Calculated properties

Fe3GeN (space group I4/mcm), ISPIN = 1 / DFT-r2SCAN / mass density: 8.42 g/cm^3 / cohesive energy per atom: 4.29 eV atom⁻¹ / DOS at the Fermi level: 1.326 per eV per atom